Computed values

| Crystal | System | Method | Remark | Result |
|---|---|---|---|---|
| amorphous GeSe2 network | one Xe atom, at one cell's lowest site, centred 3.58 Å from the nearest atom of the undisturbed glass, closest contact Xe to Se 3.75 Å, at rest | r2SCAN+rVV10 | a learned potential made the glass | highest harmonic frequency from the guest-only partial Hessian 50 1/cm; 2nd largest harmonic wavenumber of the guest species with the host immobilized 40 1/cm; 3rd highest harmonic normal-mode frequency of the gas species with the glass network fixed 30 1/cm |
| vacancy on the Si site with added H near the Si4O5N2/Si(001) interface | 3.4 Å into the Si from interface 1 | r2SCAN | one site in one model; a nearby site is lower; a lower state of another sort isn't counted; a broken-symmetry spin state; not checked against measurements | BE w.r.t. interstitial H at 5.5 Å into Si (BE > 0 if bound, E_F = E_VBM of Si) 1.86 eV; binding energy E_b vs. H_i located 5.5 Å into the Si (E_F at mid-gap of Si, positive = bound) 2.24 eV |
| bare Pd(111) substrate | ordered monolayer of the amine C18H39N (R-NH2 → RNH2*, R = octadecyl), 5.09 molecules per nm², 1 per cell | rev-vdW-DF2 | this kind of calculation missed its lab check; r2SCAN+rVV10's magnetism here may be an artefact | monolayer height, measured from the uncoated surface's highest atom to the molecules' highest atom with H omitted 21.8 Å |
| a-HfO2 on a-InGaZn4O7 | O vacancy with added N (charge +2; spin moment 1 μB; 0.6 Å into the amorphous HfO2 from the interface; nearest its centre are N at 0.0 Å, O at 1.4 Å and Ga at 2.0 Å) in a stack | PBEsol on HSE06 geometries | atoms' shifts narrowly missed their lab check; one small model of the interface; includes a wider rearrangement of the stack | defect-induced initial-state O 1s binding-energy shift for one atom 2.8 Å from the defect center (highest value among 4 site types at that distance) 0.55 eV; defect-induced initial-state Zn 2p core-level shift for one atom 3.0 Å from the defect center 0.29 eV; defect-induced initial-state Hf 4f core-level shift for one atom 3.0 Å from the defect center 0.76 eV; defect-induced initial-state O 1s core-level shift for one atom 3.0 Å from the defect center 0.31 eV; defect-induced initial-state O 1s core-level shift for one atom 3.1 Å from the defect center 0.15 eV; defect-induced initial-state Hf 4f core-level shift for one atom 3.1 Å from the defect center 0.36 eV |